KVOBr₄ (space group C2, no. 5) | HSE06 hybrid DFT | calculated band gap 1.9 eV
Y₃CuAl₃Sn₂ (space group P6̄2m, no. 189) | r2SCAN meta-GGA | calculated band gap 0.0 eV
Ag2AlSnTe4 (space group I-4) | r2SCAN+rVV10 | calculated band gap 0.0 eV
Ca4Al3CrSiBO14 (space group P1) | HSE06 hybrid DFT | calculated band gap 3.9 eV
KY(TeO₃)₂ (space group Pnma, no. 62) | HSE06 hybrid DFT | calculated band gap 4.2 eV
MgPdCuGa (space group F4̄3m, no. 216) | r2SCAN meta-GGA | calculated band gap 0.0 eV
KCoCrSe₃ (space group P2₁/m, no. 11) | HSE06 hybrid DFT | calculated band gap 1.6 eV
C₁₄H₁₄N₄O₆ (space group P1̄, no. 2) | r2SCAN+rVV10 | calculated band gap 2.2 eV
BaGaN (space group Pmma, no. 51) | HSE06 hybrid DFT | calculated band gap 0.0 eV
Rb2PtUO6 (space group Fm-3m) | HSE06 hybrid DFT | calculated band gap 2.7 eV
NpH₃ (space group Cmc2₁, no. 36) | HSE06 hybrid DFT | calculated band gap 1.3 eV
Cs₄SrCl₆ (space group R3̄c, no. 167) | HSE06 hybrid DFT | calculated band gap 6.4 eV